Compound & Case & Method & Remark & Nuclear quadrupole coupling constant C_Q of ⁷¹Ga [MHz] \\
\hline
non-crystalline In–Ga–Zn oxide with [In]:[Ga]:[Zn] = 1:4:1 & Ga atom (bonded to 5 O; 3.70 Å from the defect) at interstitial H (charge -1; as H on metal; nearest metals Ga at 1.8 Å, In at 1.9 Å, Ga at 2.8 Å, Ga at 3.0 Å and Zn at 3.2 Å) & LAK on r²SCAN geometries & such values missed their lab check; a learned potential made the glass; usually not the lowest form at this charge & -6.6 \\